First-principles data

Crystal & Symmetry & Theory & ΘD (elastic) [K] \\
\hline
monoclinic Al6As5Sb & Pm & MACE-MPA-0+D3(BJ) (machine-learned potential) & 338.9 \\
Ca5Cd & C2/m & PBEsol & 203.2 \\